| Crystal | System | Method | Remark | Result |
|---|---|---|---|---|
| atomic S on the ferromagnetic Ni(100) surface | 1.8 S atoms/nm², most stable site | rev-vdW-DF2 | - | largest displacement of a host atom 0.07 Å; strain energy of the host lattice 0.08 eV |
| interstitial carbon beneath the stepped Ru(101̄5) surface | C: 1.0 at./nm², strongest-binding site 2.15–4.3 Å deep | rev-vdW-DF2 | - | largest displacement of a host atom 0.14 Å; strain energy of the host lattice 0.78 eV |
| atomic F on the Co/Si-terminated CoSi2(110) surface | the most weakly bound atom of an adsorbed layer of 4.9 F atoms/nm² (4 per cell), with the others left on the surface, most stable site | rev-vdW-DF2 | - | largest displacement of a host atom (in the cell, from all its F atoms together) 0.18 Å; strain energy of the host lattice (in the cell, from all its F atoms together) 0.59 eV |
| interstitial C beneath the TiN(100) surface | 1.4 carbon atoms per nm², in the most stable of the sites lying up to 2.15 Å under the surface | rev-vdW-DF2 | a host atom moved far off its site | largest displacement of a host atom 1.49 Å; strain energy of the host lattice 3.24 eV |